Simulation summary

Task: estimate the MACE-MPA-0 (machine-learned potential) result for Ni3Cu3Sn2 (space group R3m).
Answer: lowest optical phonon at the zone centre (negative if imaginary) 46.79 cm⁻¹

Q: What does MACE-MPA-0 (machine-learned potential) give for hexagonal tin monosulfide (space group P-6m2, No. 187)?
A: The lowest optical phonon at the zone centre (negative if imaginary) is -155.3 cm⁻¹.

Q: What does PBE give for rhombohedral ordered InP0.5As0.5 (space group R3m, No. 160)?
A: The lowest optical phonon at the zone centre (negative if imaginary) is 47.57 cm⁻¹.

Q: What does PET-MAD-S 1.6 (machine-learned potential) give for C54 niobium disilicide (space group Fddd, No. 70)?
A: The lowest optical phonon at the zone centre (negative if imaginary) is 186.8 cm⁻¹.

Task: estimate the PET-OMAD-S (machine-learned potential) result for tetragonal InBSb2 (space group P-4m2, No. 115) ((001) biaxial strain, ε = -1%).
Answer: lowest optical phonon at the zone centre (negative if imaginary) 65.08 cm⁻¹

Q: What does PBE give for cubic Li3Au (space group Fm-3m, No. 225)?
A: The lowest optical phonon at the zone centre (negative if imaginary) is 162.9 cm⁻¹.

Task: estimate the PBEsol result for CaC2-type barium peroxide ((100) biaxial strain, ε = -0.8%).
Answer: lowest optical phonon at the zone centre (negative if imaginary) 163.3 cm⁻¹, mean electronic relative permittivity 3.691 and long-wavelength refractive index (mean over directions) 1.921
When unstrained BaO2 (I4/mmm) is measured, the refractive index is 1.775 (at 589 nm, middle principal value).

Q: What does PBE give for NaBeAs (space group F-43m)?
A: The lowest optical phonon at the zone centre (negative if imaginary) is 233.6 cm⁻¹, the mean electronic relative permittivity is 9.974, the long-wavelength refractive index (mean over directions) is 3.158 and the birefringence (extraordinary less ordinary index) is 0.000.

Q: What does r2SCAN give for a freestanding sheet of magnesium bromide?
A: The lowest optical phonon at the zone centre (negative if imaginary) is 94.34 cm⁻¹.

Task: estimate the revPBE result for beta-Pd3Mg (space group Pm-3m, No. 221).
Answer: lowest optical phonon at the zone centre (negative if imaginary) 121.4 cm⁻¹

Task: estimate the EAM (force field) result for trigonal CoCu5 (space group P-3m1, No. 164).
Answer: lowest optical phonon at the zone centre (negative if imaginary) 53.75 cm⁻¹

Q: What does PBEsol give for tetragonal KNi2Se2 (space group I4/mmm, No. 139) ((001) biaxial strain, ε = -2%)?
A: The lowest optical phonon at the zone centre (negative if imaginary) is 71.42 cm⁻¹.

Task: estimate the PBEsol result for Cu2O (space group Pn-3m) (+1.2% biaxial strain in the (110) plane).
Answer: lowest optical phonon at the zone centre (negative if imaginary) 59.78 cm⁻¹

Task: estimate the SevenNet-l3i5 (machine-learned potential) result for rutile SnO2 (space group P42/mnm) (+2.4% biaxial strain in the (110) plane, other dimensions held).
Answer: lowest optical phonon at the zone centre (negative if imaginary) 133.7 cm⁻¹

Q: What does PBE give for trigonal Sn2GeSeTe2 (space group P3m1, No. 156)?
A: The lowest optical phonon at the zone centre (negative if imaginary) is 48.67 cm⁻¹.

Task: estimate the PET-MAD-S 1.6+D3(BJ) (machine-learned potential) result for InTe (space group R3m) (on the lattice of InSe).
Answer: lowest optical phonon at the zone centre (negative if imaginary) 34.58 cm⁻¹

Task: estimate the GFN1-xTB (tight binding) result for monoclinic SbAl5PAs5 (space group Cm, No. 8).
Answer: lowest optical phonon at the zone centre (negative if imaginary) 24.63 cm⁻¹

Task: estimate the PBEsol result for tetragonal Sr2AsF (space group P4/mmm, No. 123) ((001) biaxial strain, ε = -3%).
Answer: lowest optical phonon at the zone centre (negative if imaginary) -26.05 cm⁻¹

Task: estimate the LDA result for orthorhombic GeZrO4 (space group Cmmm, No. 65).
Answer: lowest optical phonon at the zone centre (negative if imaginary) 117.3 cm⁻¹, mean electronic relative permittivity 4.864 and long-wavelength refractive index (mean over directions) 2.205

Task: estimate the PBEsol result for γ-triphosphorus pentanitride.
Answer: lowest optical phonon at the zone centre (negative if imaginary) 250.0 cm⁻¹, mean electronic relative permittivity 5.317 and long-wavelength refractive index (mean over directions) 2.306

Task: estimate the PBEsol result for K2NaAlF6 (space group Fm-3m) (+3% biaxial strain in the (110) plane).
Answer: lowest optical phonon at the zone centre (negative if imaginary) 22.36 cm⁻¹, mean electronic relative permittivity 1.991 and long-wavelength refractive index (mean over directions) 1.411
Measurements on unstrained K2NaAlF6 (elpasolite, Fm-3m) find a refractive index of 1.376 (at 589 nm).

Task: estimate the optB86b-vdW result for L12 PaIr3 ((001) biaxial strain, ε = +2.4%).
Answer: lowest optical phonon at the zone centre (negative if imaginary) 113.6 cm⁻¹

Q: What does PBEsol give for trigonal GaAlNP (space group P3m1, No. 156)?
A: The lowest optical phonon at the zone centre (negative if imaginary) is 109.7 cm⁻¹.

Q: What does PBE give for V6PtSi (space group Pm-3) (-2.25% biaxial strain in the (001) plane)?
A: The lowest optical phonon at the zone centre (negative if imaginary) is 67.07 cm⁻¹.

Q: What does MACE-MPA-0 (machine-learned potential) give for tetragonal CaIrO2S (space group P4/mmm, No. 123)?
A: The lowest optical phonon at the zone centre (negative if imaginary) is -333.2 cm⁻¹.

Q: What does MACE-MPA-0 (machine-learned potential) give for cubic GeNiSi (space group F-43m, No. 216)?
A: The lowest optical phonon at the zone centre (negative if imaginary) is 198.1 cm⁻¹.

Task: estimate the PBE result for tetragonal RhCuAl2 (space group P4/mmm, No. 123).
Answer: lowest optical phonon at the zone centre (negative if imaginary) 125.4 cm⁻¹

Q: What does PET-OMat-S (machine-learned potential) give for monoclinic MnFe4Co3 (space group Pm, No. 6)?
A: The lowest optical phonon at the zone centre (negative if imaginary) is 159.3 cm⁻¹.

Q: What does r2SCAN+D3(BJ) give for trigonal Ga4TeSe2S (space group P3m1, No. 156)?
A: The lowest optical phonon at the zone centre (negative if imaginary) is -31.40 cm⁻¹.

Q: What does MACE-MPA-0 (machine-learned potential) give for rhombohedral K2MoCl3Br3 (space group R3m, No. 160)?
A: The lowest optical phonon at the zone centre (negative if imaginary) is -33.82 cm⁻¹.

Task: estimate the PBEsol result for hexagonal In2GaAlO6 (space group P-6m2, No. 187) ((0001) biaxial strain, ε = +3.6%).
Answer: lowest optical phonon at the zone centre (negative if imaginary) 89.49 cm⁻¹, mean electronic relative permittivity 4.393 and long-wavelength refractive index (mean over directions) 2.096

Task: estimate the PBE result for orthorhombic Ge2CO6 (space group C222, No. 21).
Answer: lowest optical phonon at the zone centre (negative if imaginary) -172.3 cm⁻¹